Sn2PtS3Se3 in Cm | r2SCAN+rVV10 | volume: 23.2 Å³ per atom
BrCl$_2$Mg$_6$P$_3$ in R32 | DFT-PBEsol | volume: 23.0 Å³ per atom
Pb$_3$S$_2$Se in Imm2 | PET-OMAD-S (machine-learned potential) (remark: doubtful) | volume: 26.6 Å³ per atom
CoFeMn$_2$ in F$\bar{4}$3m | MEAM (force field) | volume: 11.7 Å³ per atom